First-principles data

Formula & Case & Theory & Remark & Magnetic moment of the Ti impurity [μ_B] \\
\hline
Ti at the Σ5 CSL twist boundary on the (001) plane of fcc Cu & substitutional at Cu site, 3.13 solute atoms/nm² & GGA-PBEsol & the functionals differ on the solute's moment & 0.00 \\